Fr2KMoF6 (space group Fm-3m) was studied in r²SCAN+U, where its enthalpy of formation equals -3.00 eV/atom.